{"formula": "orthorhombic NbNiTe5", "sg": "Cmcm", "case": "two-dimensional crystal, number of layers: 2", "xc": "HSEsol", "remark": "doubtful", "density of states within about 0.2 eV of the Fermi level [states/eV per atom]": 0.197}
{"formula": "Ag3BaY2", "case": "(110) surface slab, film thickness ~8 Å, plane indexed on the ordered lattice", "xc": "HSE06", "density of states within about 0.2 eV of the Fermi level [states/eV per atom]": 0.820}
{"formula": "(010) orthorhombic Ag3Se4Te surface", "sg": "Pmn21", "case": "14.5 Å thick film", "xc": "r2SCAN+SOC", "density of states within about 0.2 eV of the Fermi level [states/eV per atom]": 0.523}
{"formula": "(001) tetragonal CrTa2 surface", "sg": "I4/mmm", "case": "19.3 Å thick film", "xc": "HISS", "density of states within about 0.2 eV of the Fermi level [states/eV per atom]": 0.602}
{"formula": "cubic CuLaRuY", "sg": "F-43m", "xc": "r2SCAN+SOC", "density of states within about 0.2 eV of the Fermi level [states/eV per atom]": 0.635, "mean Fermi velocity [10⁵ m/s]": 4.811}
{"formula": "rhombohedral CoCu5Ni2", "sg": "R3m", "xc": "r2SCAN", "density of states within about 0.2 eV of the Fermi level [states/eV per atom]": 0.566, "spin polarisation near the Fermi level [%]": -43.35, "largest spin moment on one atom [μB]": 1.984}
{"formula": "orthorhombic Pd3Te2", "sg": "Cmcm", "xc": "HSE06", "density of states within about 0.2 eV of the Fermi level [states/eV per atom]": 0.491}
{"formula": "NiB", "sg": "Pnma", "case": "(110) surface, 7.8 Å film", "xc": "PBEsol", "density of states within about 0.2 eV of the Fermi level [states/eV per atom]": 0.396}
{"formula": "(110) tetragonal CoNi4 surface", "sg": "I4/m", "case": "7.8 Å thick film", "xc": "HSE06", "density of states within about 0.2 eV of the Fermi level [states/eV per atom]": 0.296, "spin polarisation near the Fermi level [%]": -14.45, "largest spin moment on one atom [μB]": 2.159}
{"formula": "(10-10) hexagonal Cu3Ge2La surface", "sg": "P63/mmc", "case": "10.6 Å thick film", "xc": "HSE06", "density of states within about 0.2 eV of the Fermi level [states/eV per atom]": 0.415}
{"formula": "(110) cubic CoIrZnZr surface", "sg": "F-43m", "case": "4.3 Å thick film", "xc": "HSE06", "density of states within about 0.2 eV of the Fermi level [states/eV per atom]": 0.472}
{"formula": "tetragonal Pd5SnTe2", "sg": "I4/mmm", "case": "two-dimensional crystal, number of layers: 2", "xc": "r2SCAN+D3(BJ)-ATM+SOC", "density of states within about 0.2 eV of the Fermi level [states/eV per atom]": 0.414}
{"formula": "(100) tetragonal AlCaPdSi2 surface", "sg": "I-4m2", "case": "4.1 Å thick film", "xc": "r2SCAN", "density of states within about 0.2 eV of the Fermi level [states/eV per atom]": 0.232}
{"formula": "(101) tetragonal GeTi2 surface", "sg": "I4/mcm", "case": "7.8 Å thick film", "xc": "SCAN+rVV10", "density of states within about 0.2 eV of the Fermi level [states/eV per atom]": 0.854}
{"formula": "(11-20) hexagonal NiRu3 surface", "sg": "P-6m2", "case": "5.3 Å thick film", "xc": "r2SCAN", "remark": "doubtful", "density of states within about 0.2 eV of the Fermi level [states/eV per atom]": 1.060, "spin polarisation near the Fermi level [%]": -21.10, "largest spin moment on one atom [μB]": 1.252}
{"formula": "MgLa2", "sg": "P4/mmm", "case": "(110) surface, 5.3 Å film", "xc": "r2SCAN", "density of states within about 0.2 eV of the Fermi level [states/eV per atom]": 1.524}
{"formula": "Hf2Mo3Si4", "sg": "P21/c", "case": "(010) surface, 13.4 Å film", "xc": "HSE06", "density of states within about 0.2 eV of the Fermi level [states/eV per atom]": 0.383}
{"formula": "Nb3VGa2C2", "sg": "P3m1", "case": "(11-20) surface, 7.7 Å film", "xc": "r2SCAN+D3(BJ)", "density of states within about 0.2 eV of the Fermi level [states/eV per atom]": 0.659}
{"formula": "tetragonal AlNi7", "sg": "I4/mmm", "xc": "PBEsol+SOC", "density of states within about 0.2 eV of the Fermi level [states/eV per atom]": 1.304, "largest spin moment on one atom [μB]": 0.479, "largest orbital moment on one atom, in size [μB]": 0.039}
{"formula": "(110) cubic CuMgPd2 surface", "sg": "Fm-3m", "case": "6.4 Å thick film", "xc": "HSE06", "density of states within about 0.2 eV of the Fermi level [states/eV per atom]": 0.210}
{"formula": "Ti3Co2Au3", "sg": "P-62m", "xc": "LDA", "density of states within about 0.2 eV of the Fermi level [states/eV per atom]": 0.795}
{"formula": "Ti2In2N", "sg": "R-3m", "case": "(10-11) surface, 5.4 Å film", "xc": "HISS", "density of states within about 0.2 eV of the Fermi level [states/eV per atom]": 0.660}
{"formula": "(100) tetragonal FeRuTi6 surface", "sg": "I4/mmm", "case": "8.5 Å thick film", "xc": "HSE06", "density of states within about 0.2 eV of the Fermi level [states/eV per atom]": 0.476}
{"formula": "(10-10) trigonal MgNi2Si2Y surface", "sg": "P-3m1", "case": "7.0 Å thick film", "xc": "vdW-DF-cx", "density of states within about 0.2 eV of the Fermi level [states/eV per atom]": 0.587}
{"formula": "(100) tetragonal CuOPU surface", "sg": "P4/nmm", "case": "3.7 Å thick film", "xc": "PBEsol", "density of states within about 0.2 eV of the Fermi level [states/eV per atom]": 1.266, "spin polarisation near the Fermi level [%]": 93.56, "largest spin moment on one atom [μB]": 1.495}
{"formula": "(10-10) trigonal Cu5Ni surface", "sg": "P-3m1", "case": "4.3 Å thick film", "xc": "r2SCAN", "density of states within about 0.2 eV of the Fermi level [states/eV per atom]": 0.549, "spin polarisation near the Fermi level [%]": -38.26, "largest spin moment on one atom [μB]": 0.643}
{"formula": "(100) monoclinic Ag7Cu2 surface", "sg": "C2/m", "case": "17.3 Å thick film", "xc": "r2SCAN", "density of states within about 0.2 eV of the Fermi level [states/eV per atom]": 0.281}
{"formula": "WMn2Al", "sg": "Fm-3m", "case": "(110) surface, 4.1 Å film", "xc": "PBEsol", "density of states within about 0.2 eV of the Fermi level [states/eV per atom]": 0.962, "spin polarisation near the Fermi level [%]": -9.25, "largest spin moment on one atom [μB]": 1.725}
{"formula": "rhombohedral AlInTe3", "sg": "R3m", "case": "two-dimensional crystal, layer number N = 1", "xc": "optB88-vdW", "density of states within about 0.2 eV of the Fermi level [states/eV per atom]": 0.352}
{"formula": "Hf2MnRh", "sg": "P4/mmm", "case": "(110) surface, 8.9 Å film", "xc": "HSE06", "density of states within about 0.2 eV of the Fermi level [states/eV per atom]": 0.322, "spin polarisation near the Fermi level [%]": -24.72, "largest spin moment on one atom [μB]": 3.837}
{"formula": "(11-20) rhombohedral C2HfN2Ti3 surface", "sg": "R3m", "case": "4.6 Å thick film", "xc": "HSE12", "density of states within about 0.2 eV of the Fermi level [states/eV per atom]": 0.190}
{"formula": "(10-11) trigonal InLa2Pd6 surface", "sg": "P-3m1", "case": "15.5 Å thick film", "xc": "SG4", "density of states within about 0.2 eV of the Fermi level [states/eV per atom]": 0.316}